Neutral interstitial F in PdZnF<sub>4</sub> (space group I-4) (24-site supercell) was studied in DFT (PBEsol), where its total spin moment per cell equals 1 Bohr magnetons and its maximum spin magnetic moment on a single atom equals 0.277 Bohr magnetons.